{"formula": "(H3O)LiSO4", "sg": "Pna21", "case": "N on O's site, site 4a at 0.01 0.3 0.47", "xc": "r²SCAN with HSE06 band edges", "(+1/0) level relative to the valence band maximum [eV]": 1.83, "(+1/0) level's depth below the conduction band minimum [eV]": 5.86, "(0/-1) level relative to the valence band maximum [eV]": 2.22, "(0/-1) level's depth below the conduction band minimum [eV]": 5.47}
{"formula": "LaRhSn₂", "sg": "#63", "case": "isolated Se solute atom", "xc": "DFT-r2SCAN", "remark": "it replaces Sn; with a chemical potential of -0.56 eV for the replaced atom", "ΔH_sol (elemental solute reference) [eV]": -1.18}
{"formula": "F₂Mg₂O₃Se", "sg": "#62", "case": "fluorine vacancy", "xc": "r²SCAN with HSE06 band edges", "remark": "further charges may be stable", "spectral width of the emission at T = 300 K (h⁺ capture, initial q = 0) [eV]": 0.75}
{"formula": "(130)-oriented AlCTa₃ surface", "sg": "#63", "case": "outermost layer Al, subsurface 3 Ta", "xc": "DFT-r2SCAN", "electron work function [eV]": 4.5}
{"formula": "BiCu3S3", "sg": "P212121", "case": "(001) surface, ending in Cu over S, from the bulk band edges", "xc": "DFT-r2SCAN", "ionization potential [eV]": 5.2, "lab value": "BiCu3S3 (wittichenite, P212121): ionisation energy 5.18 eV (after surface cleaning, XPS)"}
{"formula": "(110)-oriented TaW surface", "sg": "#129", "case": "outermost layer TaW, subsurface TaW", "xc": "DFT-r2SCAN", "tensile surface stress τ averaged over in-plane directions [N/m]": 4.4}
{"formula": "(011̄2)-oriented AgO₃Ru surface", "sg": "#148", "case": "outermost layer O, subsurface Ru, from the bulk band edges", "xc": "DFT-r2SCAN", "EA [eV]": 5.5}
{"formula": "(100)-oriented O₅PSnV surface", "sg": "#2", "case": "outermost layer O, subsurface Sn", "xc": "r²SCAN+U", "calculated electronic band gap of the surface [eV]": 1.12}
{"formula": "(211)-oriented Ge₂Mg₄Sr surface", "sg": "#136", "case": "outermost layer Mg, subsurface MgGe", "xc": "DFT-r2SCAN", "tensile surface stress τ averaged over in-plane directions [N/m]": 0.8}
{"formula": "(001)-oriented AsNSr₂Zn surface", "sg": "#11", "case": "outermost layer Sr, subsurface As, from the bulk band edges", "xc": "DFT-HSE06", "EA [eV]": 1.0}
{"formula": "diamond-cubic Ge", "sg": "#227", "case": "complex formed by a tin substitutional and hydrogen in an interstitial position", "xc": "DFT-HSE06", "(+1/-1) level relative to the valence band maximum [eV]": 0.41, "(+1/-1) level's depth below the conduction band minimum [eV]": 0.34}
{"formula": "α-quartz O₂Si", "sg": "#154", "case": "complex formed by a gallium atom occupying a silicon lattice site and a gallium atom occupying a silicon lattice site", "xc": "DFT-HSE06", "(0/-1) level relative to the valence band maximum [eV]": 1.44, "(0/-1) level's depth below the conduction band minimum [eV]": 6.35, "(-1/-2) level relative to the valence band maximum [eV]": 3.38, "(-1/-2) level's depth below the conduction band minimum [eV]": 4.40}